Simulation summary

| formula | system | theory | remark | result |
|---|---|---|---|---|
| adsorbed CH3CH2OH → adsorbed CH3CHOH + adsorbed H on Ru(0001) bearing 1.9 adsorbed chd per nm² | 1.59 nm² cell, chd: 1,3-cyclohexadiene | harmonic transition-state theory on rev-vdW-DF2 | this method missed its lab check on clean surfaces' barriers | log10 of the forward rate constant in s⁻¹ (200 °C) 6.1; log10 of the forward rate constant in s⁻¹ (300 °C) 7.2; log10 of the forward rate constant in s⁻¹ (400 °C) 8.0; log10 of the backward rate constant in s⁻¹ (300 °C, per site at unit coverages) 5.3 |
| the reaction Al(CH3)2Cl2* → Al(CH3)Cl2* + CH3* on Al/Cu-terminated θ-CuAl2(101) | - | harmonic transition-state theory on rev-vdW-DF2 | this method missed its lab check on barriers; DFT didn't follow the whole path | log10 of the forward rate constant in s⁻¹ (200 °C) 4.5; log10 of the forward rate constant in s⁻¹ (300 °C) 5.8; log10 of the forward rate constant in s⁻¹ (400 °C) 6.8; log10 of the backward rate constant in s⁻¹ (300 °C, per site at unit coverages) 2.6 |
| CH2CHCH(a) → CH2CCH(a) + H(a) on the Al-terminated (10-11) face of Ni2Al3 | - | harmonic transition-state theory on rev-vdW-DF2 | this method missed its lab check on barriers | log10 of the forward rate constant in s⁻¹ (200 °C) 2.0; log10 of the forward rate constant in s⁻¹ (300 °C) 3.9; log10 of the forward rate constant in s⁻¹ (400 °C) 5.3; log10 of the backward rate constant in s⁻¹ (300 °C, per site at unit coverages) 1.9 |
| reaction Rh(acac)(cod)* → Rh(CH3C(O)CHC(CH2)O)(cod)* + H* on Rh(211) precovered with 7.3 CO per nm² | 1.78 nm² cell, acac: acetylacetonate, cod: 1,5-cyclooctadiene | harmonic transition-state theory on optB88-vdW//rev-vdW-DF2 | the same calculation in rev-vdW-DF2 missed its lab check on clean surfaces' barriers; the barrier may be too high, as the path starts above the reactants' lowest state; may be too fast, as any rise to the separated fragments isn't counted | log10 of the forward rate constant in s⁻¹ (200 °C) 3.4; log10 of the forward rate constant in s⁻¹ (300 °C) 4.9; log10 of the forward rate constant in s⁻¹ (400 °C) 6.0; log10 of the reaction probability per collision from the gas (300 °C, if the layer doesn't block it) 0.0 |
| reaction Ru(chd)(CO)3* → Ru(cyclo[CH2CHCHCHCHCH])(CO)3* + H* on Al-terminated RuAl(100) precovered with 16.1 H per nm² | 1.61 nm² cell, chd: 1,3-cyclohexadiene | harmonic transition-state theory on rev-vdW-DF2 | this method missed its lab check on clean surfaces' barriers; may be too fast, as any rise to the separated fragments isn't counted | log10 of the forward rate constant in s⁻¹ (200 °C) 1.3; log10 of the forward rate constant in s⁻¹ (300 °C) 3.4; log10 of the forward rate constant in s⁻¹ (400 °C) 4.8 |
| reaction TiCpCl3* + H* → TiCpCl2* + HCl* on Si-terminated C54-TiSi2(111) precovered with 13.9 H per nm² | 1.36 nm² cell | harmonic transition-state theory on RPBE//rev-vdW-DF2 | the surface itself rearranges; may include a further rebuilding of the surface; may be too fast, as any rise to the separated fragments isn't counted | log10 of the forward rate constant in s⁻¹ (200 °C, per site at unit coverages) -2.8; log10 of the forward rate constant in s⁻¹ (300 °C, per site at unit coverages) 0.0; log10 of the forward rate constant in s⁻¹ (400 °C, per site at unit coverages) 2.0 |
| reaction HfH(cyclo[CCHCHCHCH])(Cp)* → HfH(Cp)* + cyclo[CCHCHCHCH]* on Hf/N-terminated HfN(100) | - | harmonic transition-state theory on r2SCAN+rVV10//rev-vdW-DF2 | the same calculation in rev-vdW-DF2 missed its lab check on barriers; the saddle has no imaginary mode on a rigid slab | log10 of the forward rate constant in s⁻¹ (200 °C) -1.6; log10 of the forward rate constant in s⁻¹ (300 °C) 1.0; log10 of the forward rate constant in s⁻¹ (400 °C) 2.8; log10 of the backward rate constant in s⁻¹ (300 °C, per site at unit coverages) 8.0 |
| reaction Mo(N(CH3)2)4* → Mo(N(CH3)2)3* + N(CH3)2* on Si-terminated tetragonal MoSi2(112) precovered with 1.2 N(CH3)2 per nm² | 1.65 nm² cell | harmonic transition-state theory on optB88-vdW//rev-vdW-DF2 | the same calculation in rev-vdW-DF2 missed its lab check on clean surfaces' barriers; the saddle has no imaginary mode on a rigid slab; the barrier may be too low, as DFT didn't follow the whole path | log10 of the forward rate constant in s⁻¹ (200 °C) 12.8; log10 of the forward rate constant in s⁻¹ (300 °C) 12.8; log10 of the forward rate constant in s⁻¹ (400 °C) 12.8; log10 of the backward rate constant in s⁻¹ (300 °C, per site at unit coverages) -8.5; log10 of the reaction probability per collision from the gas (300 °C, if the layer doesn't block it) 0.0 |
| reaction Co(tmeda)Cl2* → Co(tmeda)Cl* + Cl* on Si-terminated CoSi2(111) precovered with 5.4 CH3 per nm² | 1.49 nm² cell, tmeda: tetramethylethylenediamine | harmonic transition-state theory on rev-vdW-DF2 | this method missed its lab check on clean surfaces' barriers; the surface itself rearranges; the barrier may be too low, as DFT didn't follow the whole path; may be too fast, as any rise to the separated fragments isn't counted | log10 of the forward rate constant in s⁻¹ (200 °C) 12.1; log10 of the forward rate constant in s⁻¹ (300 °C) 12.2; log10 of the forward rate constant in s⁻¹ (400 °C) 12.2 |
| CH3CHCH2(a) → CH3CCH2(a) + H(a) on the Al-terminated (100) face of NiAl | - | harmonic transition-state theory on optB88-vdW//rev-vdW-DF2 | the same calculation in rev-vdW-DF2 missed its lab check on barriers | log10 of the forward rate constant in s⁻¹ (200 °C) 2.6; log10 of the forward rate constant in s⁻¹ (300 °C) 4.5; log10 of the forward rate constant in s⁻¹ (400 °C) 5.8; log10 of the backward rate constant in s⁻¹ (300 °C, per site at unit coverages) 4.0; log10 of the reaction probability per collision from the gas (300 °C) 0.0 |
| reaction MoH2Cp2* + H* → MoHCp2* + H2* on Mo(321) precovered with 10.8 H per nm² | 1.67 nm² cell | harmonic transition-state theory on RPBE//rev-vdW-DF2 | an adsorbate's ring lies on the surface, and has nearly left its metal; the barrier may be too high, as the path starts above the reactants' lowest state; may be too fast, as any rise to the separated fragments isn't counted | log10 of the forward rate constant in s⁻¹ (200 °C, per site at unit coverages) -9.6; log10 of the forward rate constant in s⁻¹ (300 °C, per site at unit coverages) -5.6; log10 of the forward rate constant in s⁻¹ (400 °C, per site at unit coverages) -2.8 |
| CH2CH(CH)O(ads) → CHCH(CH)O(ads) + H(ads) on the Ir(100) surface | - | harmonic transition-state theory on rev-vdW-DF2 | this method missed its lab check on barriers | log10 of the forward rate constant in s⁻¹ (200 °C) 7.4; log10 of the forward rate constant in s⁻¹ (300 °C) 8.5; log10 of the forward rate constant in s⁻¹ (400 °C) 9.2; log10 of the backward rate constant in s⁻¹ (300 °C, per site at unit coverages) 6.5 |
| reaction Ti(cyclo[CCHCHCHCH])(CH3)2(Cp)* → Ti(CH3)2(Cp)* + cyclo[CCHCHCHCH]* on Si-terminated TiSi(210) (axes b < c < a) | - | harmonic transition-state theory on r2SCAN+rVV10//rev-vdW-DF2 | the same calculation in rev-vdW-DF2 missed its lab check on barriers; an adsorbate's ring lies on the surface, and has nearly left its metal | log10 of the forward rate constant in s⁻¹ (200 °C) 1.3; log10 of the forward rate constant in s⁻¹ (300 °C) 3.2; log10 of the forward rate constant in s⁻¹ (400 °C) 4.5 |
| reaction Cu(Me-amd)* → Cu(CH3NC(CH3)NCH2)* + H* on Al/Cu-terminated η2-CuAl(001) (axes b < c < a) | Me-amd: N,N'-dimethylacetamidinate | harmonic transition-state theory on r2SCAN+rVV10//rev-vdW-DF2 | the same calculation in rev-vdW-DF2 missed its lab check on barriers; the barrier may be too low, as DFT didn't follow the whole path | log10 of the forward rate constant in s⁻¹ (200 °C) -2.7; log10 of the forward rate constant in s⁻¹ (300 °C) 0.0; log10 of the forward rate constant in s⁻¹ (400 °C) 2.0; log10 of the backward rate constant in s⁻¹ (300 °C, per site at unit coverages) 0.5; log10 of the reaction probability per collision from the gas (300 °C) 0.0 |
| SiF2I2(ads) → SiFI2(ads) + F(ads) on Ti5Si3(0001) with mixed Si/Ti termination | - | harmonic transition-state theory on RPBE//rev-vdW-DF2 | the program warned about an electronic state; an adsorbate has partly split; the barrier may be too low, as DFT didn't follow the whole path; it probably has a faster way to split | log10 of the forward rate constant in s⁻¹ (200 °C) 11.4; log10 of the forward rate constant in s⁻¹ (300 °C) 11.6; log10 of the forward rate constant in s⁻¹ (400 °C) 11.8 |
| reaction MoCpN* + H* → MoN* + CpH* on Mo/N-terminated β-Mo2N(001) | - | harmonic transition-state theory on r2SCAN+rVV10//rev-vdW-DF2 | the same calculation in rev-vdW-DF2 missed its lab check on barriers; only an estimate, as no saddle converged | log10 of the forward rate constant in s⁻¹ (200 °C, per site at unit coverages) -18.0; log10 of the forward rate constant in s⁻¹ (300 °C, per site at unit coverages) -12.7; log10 of the forward rate constant in s⁻¹ (400 °C, per site at unit coverages) -9.1; log10 of the backward rate constant in s⁻¹ (300 °C, per site at unit coverages) -5.6 |
| surface reaction MoOCl4(ads) + SiI3(ads) → MoOCl3(ads) + SiClI3(ads) on Si-terminated Mo5Si3(110) | - | harmonic transition-state theory on r2SCAN+rVV10//rev-vdW-DF2 | the same calculation in rev-vdW-DF2 missed its lab check on barriers; a much lower path may exist; the path's real top is probably higher; only an estimate, as no saddle converged | log10 of the forward rate constant in s⁻¹ (200 °C, per site at unit coverages) -13.5; log10 of the forward rate constant in s⁻¹ (300 °C, per site at unit coverages) -8.7; log10 of the forward rate constant in s⁻¹ (400 °C, per site at unit coverages) -5.3 |
| elementary reaction ZrBr4(ads) + AlH2(ads) → AlH2Br(ads) + ZrBr3(ads) on the Al-terminated (110) surface of ZrAl3 (D0_23) | - | harmonic transition-state theory on r2SCAN+rVV10//rev-vdW-DF2 | the same calculation in rev-vdW-DF2 missed its lab check on barriers | log10 of the forward rate constant in s⁻¹ (200 °C, per site at unit coverages) 7.7; log10 of the forward rate constant in s⁻¹ (300 °C, per site at unit coverages) 8.5; log10 of the forward rate constant in s⁻¹ (400 °C, per site at unit coverages) 9.0; log10 of the backward rate constant in s⁻¹ (300 °C, per site at unit coverages) 10.7 |
| the reaction SiH3N(CH3)2* → SiH2N(CH3)2* + H* on Ni-terminated δ-Ni2Si(100) (axes b < a < c) precovered with 2.9 PF3 per nm² | 1.05 nm² cell | harmonic transition-state theory on optB88-vdW//rev-vdW-DF2 | the same calculation in rev-vdW-DF2 missed its lab check on clean surfaces' barriers; the layer rearranges into a higher form than its reference, and a lower one may exist; an adsorbed state may be short-lived; it may split as it lands; may be too fast, as any rise to the separated fragments isn't counted | log10 of the forward rate constant in s⁻¹ (200 °C) 12.9; log10 of the forward rate constant in s⁻¹ (300 °C) 13.0; log10 of the forward rate constant in s⁻¹ (400 °C) 13.1 |
| surface step Si3H8* + F* → SiH3SiH2SiH2* + HF* on the Si-terminated Mo3Si(110) surface carrying 14.8 preadsorbed F per nm² | 1.35 nm² cell | harmonic transition-state theory on RPBE//rev-vdW-DF2 | the surface itself rearranges; the layer rearranges into a lower form than its reference; it may split as it lands; the layer has a lower arrangement that the search missed; the barrier may be too high, as the path starts above the reactants' lowest state; the layer rearranges into a higher form than its reference, and a lower one may exist; may include a further rebuilding of the surface | log10 of the forward rate constant in s⁻¹ (200 °C, per site at unit coverages) -28.3; log10 of the forward rate constant in s⁻¹ (300 °C, per site at unit coverages) -21.6; log10 of the forward rate constant in s⁻¹ (400 °C, per site at unit coverages) -16.9 |
| dissociation of adsorbed SiHCl3 into adsorbed SiHCl2 and Cl on Br-covered, Si-terminated tetragonal WSi2(112) (6.4 Br nm⁻²) | 1.24 nm² cell | harmonic transition-state theory on optB88-vdW//rev-vdW-DF2 | the same calculation in rev-vdW-DF2 missed its lab check on clean surfaces' barriers; the surface itself rearranges; the layer has a lower arrangement that the search missed; the barrier may be too high, as the path starts above the reactants' lowest state; the layer rearranges into a higher form than its reference, and a lower one may exist | log10 of the forward rate constant in s⁻¹ (200 °C) -9.7; log10 of the forward rate constant in s⁻¹ (300 °C) -5.9; log10 of the forward rate constant in s⁻¹ (400 °C) -3.3 |
| cleavage of TiCl4* into TiCl3* + Cl* on an Al3Ti(110) slab terminated by Al and pre-covered by 5.7 C2H5 per nm² | 1.4 nm² cell | harmonic transition-state theory on r2SCAN+rVV10//rev-vdW-DF2 | the same calculation in rev-vdW-DF2 missed its lab check on clean surfaces' barriers; the program warned about an electronic state; the layer rearranges into a higher form than its reference, and a lower one may exist; only an estimate, as no saddle converged; may be too fast, as any rise to the separated fragments isn't counted | log10 of the forward rate constant in s⁻¹ (200 °C) 2.2; log10 of the forward rate constant in s⁻¹ (300 °C) 4.1; log10 of the forward rate constant in s⁻¹ (400 °C) 5.4; log10 of the reaction probability per collision from the gas (300 °C, if the layer doesn't block it) -8.7 |
| reaction Si2Cl6* → 2 SiCl3* on Ni/Si-terminated NiSi(111) precovered with 1.9 dmap per nm² | 1.54 nm² cell, dmap: 1-dimethylamino-2-propoxide | harmonic transition-state theory on rev-vdW-DF2 | this method missed its lab check on clean surfaces' barriers; the layer has a lower arrangement that the search missed; only an estimate, as no saddle converged; may be too fast, as any rise to the separated fragments isn't counted | log10 of the forward rate constant in s⁻¹ (200 °C) 0.2; log10 of the forward rate constant in s⁻¹ (300 °C) 2.7; log10 of the forward rate constant in s⁻¹ (400 °C) 4.4; log10 of the reaction probability per collision from the gas (300 °C, if the layer doesn't block it) -9.8 |
| reaction CoCl2* + Si* → CoCl* + SiCl* on Co/Si-terminated CoSi(100) precovered with 13.7 Si per nm² | 1.17 nm² cell | harmonic transition-state theory on optB88-vdW//rev-vdW-DF2 | the same calculation in rev-vdW-DF2 missed its lab check on clean surfaces' barriers; it may split as it lands; the surface itself rearranges; the barrier may be too high, as the path starts above the reactants' lowest state; a lower path, on which other bonds change too, may exist; the path may rise further; the barrier may be too low, as DFT didn't follow the whole path; only an estimate, as no saddle converged | log10 of the forward rate constant in s⁻¹ (200 °C, per site at unit coverages) 1.3; log10 of the forward rate constant in s⁻¹ (300 °C, per site at unit coverages) 3.4; log10 of the forward rate constant in s⁻¹ (400 °C, per site at unit coverages) 4.9 |